DFT results

Calculations on Hg2SeTe (P-4m2) with DFT-PBE (remark: doubtful: it includes the strain energy of another functional's geometry) yield a heat of formation of -0.2 eV/atom.

Calculations on intermetallic MgZrAgTl (F-43m) with DFT-PBE yield a volume per atom of 21 Å3/atom.

Calculations on ZrV2N3 (zirconium vanadium nitride) (C2/m) with MACE-MPA-0 (machine-learned potential) yield a heat of formation of -1.2 eV/atom.

Calculations on intermetallic CoCu (C2/m) (C2/m order) with DFT-r2SCAN yield a DOS within ~0.4 eV of EF of 0.740 states/eV per atom, an electron spin polarization in an energy window around EF of -61.44 % and a largest atomic spin magnetic moment of 1.904 Bohr magnetons.

With DFT-r2SCAN, we obtain for Ca2H3PO6 (P-62m) (+2.4% uniaxial strain along [0001]) a unit cell dimension a of 6.470 angstrom, a lattice parameter c of 3.498 angstrom, a mass per unit volume of 2.752 g/cc, an average nearest-neighbour interatomic distance of 1.399 angstrom, a shortest bond length from P to its first coordination sphere of 1.475 angstrom and a longest P bond length in the first coordination shell of 1.475 angstrom.

Calculations on AlB3N3P (Cm) with PET-OMat-S (machine-learned potential) yield a frequency of the lowest Γ-point optical mode (negative values denote imaginary frequencies) of 150.3 cm-1.

With DFT-HSE06, we obtain for Li4NbAg3O8 (lithium niobium silver oxide) (C2/m) a theoretical electronic band gap of 0.0 eV.

Calculations on HfMoCN (P3m1) with DFT-PBEsol yield a frequency of the lowest Γ-point optical mode (negative values denote imaginary frequencies) of 144.5 cm-1.

With PET-OMAD-S (machine-learned potential), we obtain for ordered Cd0.25Hg0.75S0.25Te0.75 (Pmm2) (+0.75% uniaxial strain along [100]) (remark: without LO-TO splitting) a maximum zone-center phonon frequency (no LO-TO splitting) of 232 cm-1.

With DFT-PBEsol, we obtain for Be2YN2Cl (P-6m2) (-0.8% biaxial strain in the (0001) plane) (remark: doubtful) a hole eff. mass (directional harmonic avg.) of 1.105 m_0.

With DFT-PBE, we obtain for Li2BiSbO6 (P4/m) (at 12 GPa) a unit cell dimension a of 5.374 angstrom, a lattice parameter c of 3.965 angstrom, a mass per unit volume of 6.389 g/cc, an average nearest-neighbour interatomic distance of 2.041 angstrom, a shortest bond length from Li to its first coordination sphere of 2.326 angstrom and a longest Li bond length in the first coordination shell of 2.326 angstrom.

Calculations on a sheet of CdNiCl4 with DFT-HSE06 yield an ionisation energy of 8.4 eV.